Simulation summary

HSE06 hybrid DFT gives the (110) surface of CoPdAs6 (space group C2/m) (8.9 Å film) a calculated band gap of 0.00 eV. GGA-PBEsol predicts that Mo3Si4Tb2(010) (space group P21/c) (10.2 Å thick) has a calculated band gap of 0.00 eV. When bulk Mo3Si4Tb2 (P21/c) is measured, the band gap is 0 eV (a metal, no gap). r2SCAN meta-GGA predicts that Al6Cu2MoNb3 (space group P3m1) has a calculated band gap of 0.00 eV. HISS gives Al2Ru3Ti (space group P4/mmm) a calculated band gap of 0.00 eV. HSE06+D3(BJ) predicts that a two-dimensional crystal of Pt4S3Se3Te2 (space group Cm) (layer count 2) has a calculated band gap of 0.29 eV. HSE06 hybrid DFT gives the (10-11) surface of PtPd2Ge4 (space group R-3m) (13.5 Å film) a calculated band gap of 0.00 eV. HSE06 hybrid DFT gives RhRuTiZn(110) (space group F-43m) (8.5 Å thick) a calculated band gap of 0.00 eV. r2SCAN meta-GGA predicts that Al2In4P3Sb3 (space group Cm) has a calculated band gap of 0.00 eV. DFT-LDA gives CoMoRh2(100) (space group I4/mmm) (7.5 Å thick) a calculated band gap of 0.00 eV. HSE06 hybrid DFT gives AuCu4Mg2Zn2 (space group Imm2) a calculated band gap of 0.00 eV. N12-SX gives Bi3P4S4Sb (space group P1) a calculated band gap of 1.56 eV. HSE03 gives RbSe2Ti(001) (space group C2/c) (8.3 Å thick) a calculated band gap of 1.20 eV. HSE06 hybrid DFT gives a (10-11)-oriented slab of Ag4Au (roughly 10 Å in thickness, a {733} face of the cubic parent, outermost silver substituted with copper) a calculated band gap of 0.00 eV. HSE06 hybrid DFT predicts that the (101) surface of CaNi2Cu4 (space group I4/mmm) (3.8 Å film) has a calculated band gap of 0.00 eV. HSE06 hybrid DFT gives AlCuSe2(11-20) (space group R3m) (5.9 Å thick) a calculated band gap of 0.90 eV. In the lab, bulk AlCuSe2 (I-42d) shows a band gap of 2.6 eV. r2SCAN meta-GGA predicts that BaCdOPo(11-20) (space group P63mc) (6.7 Å thick) has a calculated band gap of 2.10 eV. HSE06 hybrid DFT gives Br3K2Rb (space group P1) a calculated band gap of 5.31 eV. r2SCAN meta-GGA gives a (100)-oriented slab of Al3PdSr (thickness ≈ 13 Å, Ga substituted for the outermost Al) a calculated band gap of 0.00 eV. HSE06+D3(BJ) gives a two-dimensional crystal of Hf2Se2Te4Ti (space group C2/m) (layer count 2) a calculated band gap of 0.00 eV. r2SCAN meta-GGA predicts that Ag2Cu2Pt3 (space group P-1) has a calculated band gap of 0.00 eV. r2SCAN meta-GGA gives Zr2Ti3Si4 (space group P21/c) a calculated band gap of 0.00 eV. HSE06 hybrid DFT predicts that AgRuScY(110) (space group P4mm) (4.7 Å thick) has a calculated band gap of 0.00 eV. GGA-PBEsol predicts that Ge2NiPt (space group P21/m) has a calculated band gap of 0.00 eV. r2SCAN meta-GGA predicts that Ga4Y(100) (space group Imma) (8.8 Å thick) has a calculated band gap of 0.00 eV. r2SCAN meta-GGA predicts that NbPd(100) (space group C2/m) (4.5 Å thick) has a calculated band gap of 0.00 eV. HSE06 hybrid DFT predicts that Hf3Ti2In (space group Cmmm) has a calculated band gap of 0.00 eV. HSE06 hybrid DFT predicts that Cu2Sc2Zn3(100) (space group C2/m) (4.2 Å thick) has a calculated band gap of 0.00 eV. OFR2 gives Ag7Au2Ga2 (space group C2/m) a calculated band gap of 0.00 eV. HSE06 hybrid DFT predicts that B3C3Si4Ti10 (space group P2/m) has a calculated band gap of 0.00 eV. HSE06 hybrid DFT predicts that Al2As3Ga(010) (space group Pmn21) (12.1 Å thick) has a calculated band gap of 1.55 eV. GGA-PBEsol gives Ag4Al(110) (space group I4/m) (4.5 Å thick) a calculated band gap of 0.00 eV. HSE06+D3(BJ) predicts that BrClTh (space group P21/m) has a calculated band gap of 0.00 eV.